Calculated properties

Within r²SCAN, LiPdPb (P63/mmc, hexagonal) is found to have an imaginary part of the interband dielectric function at 0.5 eV of 59, an imaginary part of the interband dielectric function at 0.75 eV of 39, an imaginary part of the interband dielectric function at 1 eV of 24, an imaginary part of the interband dielectric function at 1.25 eV of 25, an imaginary part of the interband dielectric function at 1.5 eV of 20 and an imaginary part of the interband dielectric function at 2 eV of 7.6.